Calculated properties

cubic W2Mo3C (space group P4_132), NSP calculation
functional: r2SCAN
volume per atom: 14.1 Å³/atom

γ′-Ni3Al (space group Pm-3m), (2 2 1) face
functional: r2SCAN
surface energy γ: 2.38 J/m^2

β-ZrNCl
functional: r²SCAN+D4
mass density: 4.45 g/cm^3
energy above the lowest-energy combination of other phases: -189 meV atom⁻¹

triclinic Rb2Cr2O7 (space group P-1)
functional: r2SCAN
modulus of elasticity in shear: 6 GPa
tensile modulus: 17 GPa

Ti2CoRh (space group P4/mmm), (114) surface
functional: r2SCAN
surface energy γ: 2.33 J/m^2

hexagonal Hf5Si3N (space group P6_3/mcm), (10-10) face
functional: PBEsol
WF: 4.41 eV

triclinic Cu8Ga7OsO16 (space group P1)
functional: r2SCAN
modulus of elasticity in shear: 36 GPa
tensile modulus: 98 GPa

tetragonal MgHgSi2P4 (space group I-4), Na in an interstitial position
functional: the study of a defect in HSE06 (with r²SCAN's lattice and size correction)
depth of the defect donor level from the conduction band edge (HSE06 hybrid functional): 0.04 eV
HSE06 defect acceptor level above the VBM: 2.15 eV
HSE06 energy separation between the deepest defect level and the nearest band edge: 0.04 eV

rhombohedral Ba2RhGa (space group R3m)
functional: r²SCAN+rVV10
volume per atom: 36.3 Å³/atom

tetragonal NaLi2PS4 (space group I-42m)
functional: r2SCAN
modulus of elasticity in shear: 14 GPa
tensile modulus: 37 GPa

tetragonal Co4Cd (space group I4/m)
functional: r2SCAN
mass density: 9.10 g/cm^3
energy above the lowest-energy combination of other phases: 184 meV atom⁻¹
atomisation energy per atom: 3.81 eV atom⁻¹
density of states at the Fermi level: 0.82 per eV per atom

tetragonal CrAu4 (space group I4/m)
functional: r2SCAN
enthalpy of formation: -0.08 eV atom⁻¹

cubic ZrTi15N16 (space group Im-3m)
functional: r2SCAN
net spin moment: 0.00 μ_B/atom

rhombohedral AgBi2Te4 (space group R-3m), (0001) face
functional: r²SCAN+rVV10
WF: 5.33 eV

brownmillerite-type Sr2In2O5
functional: G₀W₀@r²SCAN (with r²SCAN's spin-orbit coupling added)
calculated smallest direct gap from G0W0 with spin-orbit coupling: 2.91 eV
calculated minimum direct gap minus fundamental gap from G0W0 with spin-orbit coupling: 0.00 eV

tetragonal AgInTe2 (space group I-42d), (1 0 2) face
functional: r²SCAN+rVV10
surface energy γ: 0.42 J/m^2